Relaxed structures from a DFT study of interstitial O near the interface of Hf0.5Zr0.5O2/SiO2 on Si(001)

They can include metastable forms and reference structures, such as a clean host or a free molecule. Learned potentials proposed many of the starting structures, and made any amorphous part.

A periodic cell (H8Hf34O261Si244Zr32), relaxed in HSE06:
579
Lattice="10.8885 10.8885 0 -10.8885 10.8885 0 1.0861 -0.355 38.0228" pbc="T T T"
O -2.383 13.695 0.046
O -8.037 13.623 0.145
O -2.534 8.095 0.209
O 2.902 13.604 0.154
O -2.57 19.03 0.211
Si -1.399 9.256 0.261
Si -6.85 14.737 0.274
Si 4.06 14.746 0.291
Si -1.412 20.164 0.263
Si 1.6 1.73 0.416
Si 2.034 7.062 0.376
Si -6.766 9.399 0.433
Si 4.131 9.401 0.439
Si 1.639 12.62 0.444
Si 2.025 17.944 0.389
Si -3.665 6.972 0.504
Si -3.477 12.55 0.47
Si -3.676 17.888 0.525
Si -1.692 3.584 0.622
Si 7.524 12.695 0.583
Si -1.33 14.834 0.603
Si 0.273 8.153 1.548
Si 2.859 10.948 1.642
Si -8.04 10.958 1.625
Si -5.201 13.661 1.624
Si 0.263 19.055 1.554
Si 3.05 5.466 1.712
Si -5.226 8.208 1.749
Si -2.39 10.895 1.687
Si 8.504 10.917 1.719
Si 5.698 13.683 1.673
Si 3.064 16.359 1.728
Si -2.557 5.392 1.813
Si 5.65 8.213 1.771
Si 0.119 2.772 1.859
Si 0.21 13.696 1.909
Si -2.53 16.361 1.856
Si -1.076 6.804 2.999
Si 1.549 9.542 3.004
Si -9.337 9.55 3.003
Si -3.825 9.582 3.05
Si -6.594 12.283 2.977
Si 4.3 12.281 2.994
Si 1.582 4.168 3.066
Si -6.515 6.817 3.132
Si 4.358 6.806 3.129
Si 7.059 9.59 3.061
Si -1.099 12.218 3.15
Si -3.922 14.987 3.118
Si 1.64 15.073 3.128
Si -1.066 17.745 3.051
Si -1.085 1.304 3.198
Si -3.94 4.118 3.172
Si -2.517 2.719 4.447
Si 0.237 5.499 4.442
Si -7.953 8.204 4.388
Si -2.456 8.177 4.374
Si 2.931 8.198 4.392
Si -5.233 10.931 4.381
Si 5.657 10.931 4.398
Si -7.935 13.643 4.378
Si -2.516 13.61 4.429
Si 2.984 13.641 4.418
Si -2.458 19.095 4.407
Si -5.218 5.483 4.546
Si -10.609 10.853 4.501
Si 0.265 10.868 4.469
Si -5.206 16.354 4.509
Si 0.248 16.4 4.46
Si -1.132 4.105 5.777
Si 4.285 4.098 5.794
Si -3.804 6.852 5.809
Si 1.588 6.856 5.785
Si -1.127 9.522 5.787
Si -6.578 9.559 5.76
Si 4.306 9.554 5.764
Si -9.257 12.276 5.789
Si -3.883 12.268 5.776
Si 1.622 12.272 5.785
Si 7.006 12.267 5.794
Si -1.133 14.994 5.771
Si 4.294 14.989 5.831
Si -3.81 17.73 5.8
Si 1.598 17.755 5.797
Si -1.124 20.418 5.821
Si 0.237 2.742 7.135
Si 2.938 5.485 7.132
Si -5.204 8.207 7.139
Si 5.682 8.198 7.137
Si -2.504 10.901 7.112
Si 8.386 10.909 7.133
Si -5.228 13.632 7.138
Si 0.234 13.63 7.132
Si 2.937 16.378 7.149
Si -2.472 5.463 7.169
Si 0.228 8.178 7.162
Si -7.913 10.921 7.161
Si 2.968 10.917 7.159
Si 5.671 13.633 7.161
Si -2.474 16.35 7.164
Si 0.232 19.066 7.179
Si -1.148 1.384 8.488
Si -3.859 4.1 8.512
Si 1.587 4.13 8.489
Si -6.569 6.828 8.499
Si -1.122 6.826 8.537
Si 4.315 6.823 8.493
Si -9.292 9.548 8.507
Si 1.591 9.542 8.501
Si -3.839 9.564 8.502
Si 7.047 9.557 8.504
Si -6.552 12.283 8.524
Si -1.153 12.265 8.476
Si 4.331 12.28 8.526
Si -3.868 14.984 8.498
Si 1.58 15.017 8.493
Si -1.124 17.709 8.54
Si 0.191 -0.004 9.836
Si 2.974 2.798 9.84
Si 0.187 10.882 9.83
Si 2.971 13.686 9.841
Si -2.515 2.726 9.869
Si -5.218 5.462 9.869
Si 0.233 5.458 9.884
Si 5.668 5.459 9.864
Si -7.914 8.197 9.866
Si -2.503 8.192 9.88
Si 2.971 8.194 9.862
Si 8.385 8.189 9.882
Si -5.174 10.927 9.872
Si 5.711 10.923 9.871
Si -2.521 13.609 9.857
Si 0.229 16.343 9.889
Si 1.582 1.396 11.079
Si 1.578 12.281 11.076
Si -1.178 4.104 11.204
Si -3.88 6.833 11.225
Si 1.605 6.834 11.221
Si 7.005 6.829 11.223
Si 4.373 9.546 11.202
Si -6.512 9.55 11.204
Si -1.185 14.986 11.2
Si 1.604 17.723 11.221
Si 4.335 4.119 11.275
Si -1.164 9.553 11.267
Si 9.725 9.552 11.268
Si -3.843 12.261 11.291
Si 7.044 12.26 11.29
Si 4.334 15.008 11.275
Si 0.194 2.67 12.44
Si -7.902 10.988 12.407
Si 2.984 10.986 12.405
Si 0.189 13.555 12.438
Si -2.531 5.479 12.579
Si 2.983 5.53 12.611
Si -5.188 8.195 12.639
Si 0.236 8.186 12.581
Si 5.699 8.192 12.638
Si -2.535 16.364 12.578
Si 2.982 16.418 12.611
Si 0.236 19.074 12.581
Si -2.541 10.863 12.701
Si 8.347 10.863 12.701
Si -5.195 13.632 12.663
Si 5.693 13.632 12.662
Si 1.549 4.058 13.715
Si -9.204 9.618 13.745
Si 1.684 9.617 13.745
Si 1.546 14.945 13.711
Si -1.142 6.832 13.936
Si -6.594 12.217 13.934
Si -1.089 12.224 13.932
Si 4.293 12.217 13.931
Si 9.801 12.226 13.931
Si -1.144 17.718 13.933
Si -3.86 4.138 14.028
Si -3.862 15.026 14.03
Si -6.62 6.937 14.054
Si 4.268 6.937 14.055
Si -3.868 9.493 14.156
Si 7.02 9.492 14.155
Si 2.636 2.532 15.074
Si 0.059 5.193 15.071
Si 2.634 13.42 15.072
Si 0.057 16.08 15.069
Si 0.577 0.197 15.163
Si -2.151 2.981 15.194
Si -7.595 8.792 15.222
Si 3.293 8.793 15.222
Si -5.775 10.417 15.234
Si 5.113 10.417 15.232
Si 0.576 11.084 15.164
Si -2.152 13.868 15.195
Si -5.02 5.781 15.322
Si 5.867 5.781 15.324
Si -2.632 7.859 15.473
Si 8.255 7.858 15.472
O 1.577 1.407 15.601
O 1.577 12.295 15.601
O -1.035 4.096 15.669
O -1.035 14.984 15.669
O -3.811 6.779 15.772
O 7.076 6.778 15.773
H 0.841 5.815 16.16
H 0.841 16.703 16.157
O 3.054 3.335 16.421
O 3.052 14.225 16.418
O -2.708 13.103 16.527
O 8.179 13.105 16.526
O 0.335 10.265 16.566
H -5.495 10.843 16.635
H 5.393 10.844 16.632
O 0.335 21.153 16.564
O 5.136 5.418 16.733
O 2.512 8.676 16.692
O 5.137 16.304 16.73
O 2.511 19.563 16.69
O -1.965 8.117 16.96
O -1.964 19.004 16.958
Si 1.306 9.384 17.54
Si 1.306 20.272 17.539
O 6.477 14.45 17.921
O -4.411 14.451 17.917
Si 2.588 3.403 17.967
O -0.84 5.947 18.003
Si -3.022 13.628 18.025
Si 7.866 13.628 18.024
Si 2.587 14.291 17.964
O -0.839 16.835 18.003
O 1.071 4.012 18.088
Si 5.319 4.663 18.14
O 1.071 14.9 18.087
Si 5.318 15.551 18.138
Si -1.085 7.535 18.205
O 0.353 8.272 18.225
Si -1.086 18.424 18.204
O 0.353 19.161 18.225
O -1.663 3.51 18.501
O -1.663 14.399 18.502
O 3.829 4.227 18.638
O -8.235 12.816 18.594
O 2.654 12.815 18.59
O 3.827 15.115 18.635
Si -0.384 4.526 18.652
O -8.905 10.283 18.699
O 1.982 10.283 18.701
Si -0.384 15.414 18.652
O -3.414 12.42 18.996
O 7.476 12.418 18.994
O -4.954 5.585 19.317
O 5.938 5.584 19.318
Si -8.827 11.666 19.541
Si 2.062 11.668 19.541
O -1.855 7.775 19.64
O -1.856 18.664 19.639
O 0.552 1.258 19.916
O 0.554 12.151 19.917
O -4.243 10.113 20.003
O 6.644 10.113 20.002
O -0.172 4.761 20.227
O -0.171 15.65 20.227
Si -3.366 11.465 20.285
Si 7.521 11.464 20.285
O -1.776 11.158 20.484
O 9.111 11.155 20.484
Si -4.521 5.224 20.837
Si -4.518 16.112 20.838
O -7.961 11.504 20.888
O 2.929 11.507 20.888
Si -0.51 1.038 21.087
O -3.074 4.583 21.119
Si -0.508 11.929 21.088
O -3.071 15.471 21.121
Si -1.686 8.017 21.239
Si -1.684 18.906 21.238
Hf -4.897 8.828 21.329
Hf 5.994 8.828 21.329
O -4.537 6.697 21.53
O 6.355 6.697 21.531
O -5.611 15.079 21.479
O 5.275 15.079 21.478
O -0.513 8.971 21.619
O -0.51 19.858 21.615
O 3.254 5.787 21.719
O -3.827 12.129 21.673
O 7.06 12.13 21.672
O 3.254 16.676 21.72
Zr -1.17 4.49 21.842
Zr -1.167 15.38 21.844
O -0.861 2.427 21.916
O -6.741 8.262 21.943
O 4.149 8.262 21.939
O -0.859 13.318 21.918
O -3.033 8.595 22.045
O 7.858 8.596 22.045
O -1.562 6.615 22.097
O -1.561 17.504 22.096
O 2.851 3.176 22.209
Si 3.888 4.395 22.243
O 1.557 7.718 22.198
O 2.85 14.065 22.211
Si 3.887 15.284 22.244
O 1.555 18.604 22.201
O 0.139 0.299 22.377
Si 3.022 7.212 22.425
O 0.142 11.19 22.377
Si 3.02 18.1 22.428
O -5.464 10.279 22.622
O 5.427 10.278 22.622
Hf -7.759 11.956 22.801
Hf 3.13 11.959 22.801
O 0.389 4.809 23.187
Zr 0.693 9.25 23.163
O 0.391 15.698 23.191
Zr 0.691 20.137 23.164
O -8.303 9.994 23.314
O 2.589 9.996 23.314
Zr -3.31 6.658 23.367
Zr -3.307 17.548 23.368
Hf -4.311 11.767 23.568
Hf 6.577 11.767 23.568
O -6.011 12.832 23.609
O 4.878 12.833 23.611
O 1.583 1.845 23.761
O 1.585 12.734 23.765
O 3.84 4.618 23.898
O -4.427 5.04 23.873
O 3.838 15.507 23.9
O -4.425 15.931 23.873
Hf -0.458 1.571 23.982
O -2.039 4.896 23.973
Hf -0.457 12.461 23.984
O -2.483 12.89 24.041
O 8.403 12.89 24.04
O -2.037 15.785 23.975
O 3.343 7.227 24.095
O -5.014 7.63 24.105
O 5.876 7.631 24.104
O 3.341 18.115 24.098
Hf 1.842 3.85 24.222
Zr -6.452 9.221 24.174
Zr 4.438 9.222 24.174
Hf 1.843 14.738 24.227
O 0.577 7.851 24.718
O 0.577 18.737 24.721
Zr -0.468 6.044 24.781
O -2.172 7.463 24.835
O -0.263 10.658 24.795
O 10.625 10.658 24.795
Zr -0.467 16.931 24.788
O -2.17 18.351 24.839
O -4.654 10.183 24.941
O 6.235 10.183 24.942
Hf 5.035 5.946 25.042
Hf 5.034 16.833 25.045
O -7.184 11.229 25.129
O 3.705 11.23 25.132
Zr -3.386 14.527 25.073
Zr 7.502 14.527 25.073
O 0.106 3.085 25.307
O 0.107 13.973 25.312
O 1.381 5.499 25.497
O 1.38 16.386 25.505
O -4.323 12.597 25.566
O 6.566 12.596 25.568
Zr -6.359 13.102 25.77
Zr 4.531 13.098 25.777
O 2.698 3.028 25.947
O 2.699 13.916 25.952
O -5.309 14.93 25.982
O 5.579 14.928 25.983
Hf 2.145 7.333 26.068
O -7.193 8.787 26.084
O 3.697 8.785 26.082
Hf 2.144 18.223 26.072
O -4.192 6.281 26.38
O 6.697 6.288 26.383
O 3.754 6.057 26.57
O -2.27 9.764 26.587
O 8.621 9.761 26.588
O 3.751 16.945 26.572
O -1.105 6.008 26.657
O -1.106 16.899 26.666
Hf -2.591 7.586 26.842
Hf 8.299 7.591 26.847
Hf -0.36 10.453 26.842
Hf 10.53 10.456 26.843
Zr -4.064 10.646 26.813
Zr 6.827 10.649 26.814
O 1.458 0.792 26.925
O 1.264 9.133 26.935
O 1.459 11.679 26.929
O 1.263 20.022 26.939
O -2.91 3.755 26.973
Zr -7.871 10.485 26.975
Zr 3.02 10.481 26.976
O -2.909 14.651 26.971
O -0.956 1.481 27.123
O -0.954 12.368 27.123
Hf 0.919 2.73 27.211
Hf 0.921 13.615 27.216
O -6.188 11.798 27.399
O 4.705 11.79 27.404
O -4.373 8.812 27.621
O 6.52 8.82 27.634
Zr 6.489 15.816 27.95
Zr -4.398 15.826 27.951
O 1.89 6.885 28.107
O -0.933 7.923 28.105
O 1.89 17.774 28.113
O -0.935 18.811 28.115
O -3.627 12.043 28.232
O 7.266 12.038 28.238
O -0.508 3.93 28.264
O -0.509 14.818 28.273
O 2.236 3.772 28.39
O 2.235 14.655 28.396
Hf -2.024 13.403 28.458
Hf 8.867 13.404 28.463
O -5.985 14.564 28.511
O 4.903 14.553 28.512
Zr 3.347 5.481 28.561
O -2.87 6.171 28.597
Zr 3.341 16.364 28.563
O -2.872 17.068 28.612
Hf -0.939 5.87 28.82
Hf -0.94 16.757 28.826
O -5.698 6.405 28.911
O 5.196 6.415 28.916
O -0.282 10.335 28.932
O 10.606 10.337 28.933
O -8.129 9.712 28.957
O 2.767 9.709 28.954
Zr 0.814 8.519 29.051
Zr 0.81 19.408 29.059
Zr -5.296 12.784 29.261
Zr 5.595 12.777 29.272
O 0.898 1.872 29.44
O 0.902 12.759 29.445
Hf -5.132 8.332 29.45
Hf 5.765 8.344 29.466
O -3.601 14.363 29.479
O 7.284 14.355 29.483
O -5.493 10.469 29.695
O 5.394 10.475 29.714
O -7.164 12.397 29.96
O 3.723 12.396 29.969
O 0.174 6.94 30.193
O 0.172 17.819 30.199
Hf 2.339 2.965 30.278
O -1.649 12.758 30.337
O 9.241 12.762 30.347
Hf 2.341 13.852 30.291
O 2.888 5.099 30.445
O -3.527 8.159 30.435
O 2.884 15.98 30.45
O 7.361 8.211 30.473
Hf -7.279 10.369 30.592
Hf 3.597 10.369 30.599
Zr -0.018 11.377 30.658
Zr 10.871 11.376 30.663
O -1.352 4.664 30.822
O -1.347 15.533 30.859
O -6.473 8.483 30.974
O 4.415 8.487 30.982
O 0.894 9.364 30.965
O 0.874 20.245 30.973
O -5.062 13.407 31.319
O 5.834 13.396 31.335
Zr -2.984 14.143 31.483
Zr 7.908 14.137 31.49
O 1.955 0.852 31.678
O 1.043 3.692 31.729
O 1.956 11.745 31.693
O 1.05 14.567 31.756
Si -0.319 4.506 32.041
Si -3.182 8.409 31.988
Si 7.708 8.414 32.034
O 3.483 3.379 32.139
O 3.498 14.269 32.148
Si -0.316 15.372 32.082
O -3.809 4.946 32.183
Hf 0.27 7.868 32.22
O -3.811 15.834 32.192
Hf 0.265 18.741 32.226
O 2.398 7.215 32.339
O -1.717 7.875 32.264
O -3.436 9.968 32.295
O 2.397 18.098 32.342
O -1.721 18.744 32.282
O 7.467 9.961 32.409
O -1.023 10.999 32.365
O 9.874 11.011 32.379
Zr 2.503 5.187 32.551
Si -6.076 13.494 32.59
Si 4.82 13.489 32.608
Zr 2.508 16.07 32.56
O 0.334 5.82 32.698
O -3.097 12.598 32.695
O 7.8 12.604 32.72
O 0.338 16.695 32.72
O -4.369 7.613 32.849
O -7.675 9.845 32.771
O 3.212 9.846 32.779
O 6.515 7.604 32.873
Hf -6.829 7.959 33.033
Hf 4.061 7.961 33.037
Si -2.512 11.128 32.969
Si 8.403 11.146 33.023
O -6.637 12.013 32.969
O 4.253 12.012 32.99
O 4.747 16.859 33.047
O 4.74 5.968 33.053
Si -8.145 11.366 33.069
Si 2.744 11.367 33.085
O -1.118 3.601 33.161
Si -4.498 5.965 33.194
Si 6.384 5.954 33.211
O -1.107 14.47 33.207
O -5.481 14.217 33.923
O 5.415 14.204 33.946
O 0.301 8.713 34.014
O 0.292 19.577 34.023
O 1.921 0.782 34.39
O 1.928 11.671 34.411
O 2.438 5.239 34.506
O 2.456 16.114 34.516
O -3.694 5.861 34.608
O -2.725 10.889 34.575
O 8.246 10.97 34.645
O -3.705 16.726 34.628
Si -0.908 3.444 34.818
O 3.417 7.652 34.898
Si -0.937 14.257 34.864
O 3.426 18.533 34.898
O 0.61 2.877 35.17
O 0.59 13.728 35.243
O -1.619 7.467 35.34
O -2.123 13.279 35.314
O 8.784 13.406 35.34
O 3.46 2.553 35.411
O -1.255 4.913 35.379
Si -0.128 8.145 35.45
O 3.473 13.429 35.442
Si -5.803 13.685 35.445
O -1.601 18.288 35.352
Si 1.944 1.947 35.528
Si 2.454 6.492 35.529
Si 5.1 13.689 35.474
O -1.318 15.704 35.467
Si 2.471 17.369 35.536
Si -0.126 19.002 35.459
Si -2.396 6.068 35.572
Si -3.151 12.054 35.606
O -4.747 12.439 35.558
O 6.193 12.47 35.62
Si 1.952 12.821 35.565
Si -2.413 16.911 35.607
Si 7.804 12.148 35.657
O 0.946 7 35.826
O 0.961 17.871 35.837
O -0.071 9.229 36.689
O -5.449 14.677 36.69
O 5.444 14.702 36.708
O -0.075 20.102 36.685
O 1.875 1.256 36.992
O 2.896 5.931 36.988
O 1.902 12.13 37.03
O 2.912 16.812 36.998
O -3.01 6.007 37.073
O -2.908 11.517 37.105
O -3.035 16.902 37.107
H -5.048 9.606 37.236
O 8.156 11.706 37.16
H -0.13 3.657 37.314
H 5.867 9.62 37.255
H 0.434 15.122 37.478
O -6.769 7.913 38
O 4.136 7.915 37.984
